Q: What does HSE06 hybrid DFT give for an O vacancy near the interface of SiO$_{2}$ on Si-strained Si$_{0.5}$Ge$_{0.5}$(001) (0.9 Å into the Si0.5Ge0.5 from interface 1, total charge 0, reaction: Si-Si + H2O → Si-OH + H-Si) (remark: one path at one site in one model; the bonds that change differ from those named; not checked against measurements)?
A: The reverse barrier is 1.44 eV.